crystal  method  remark  thermochemical threshold energy at 0 K [eV]
gas-phase ion-pair formation e⁻ + SiEtCl2 → SiCl2⁻ + C2H5⁺ + e⁻  ωB97M-V//ωB97X-D3(BJ)  not checked against measurements  8.67